Simulation summary

Q: What does r²SCAN give for CuTcN2 (No. 187)?
A: The magnetization M is 0.00 Bohr magnetons per atom.

Task: estimate the r²SCAN+rVV10 result for PtInS4 (No. 2).
Answer: magnetization M 0.00 Bohr magnetons per atom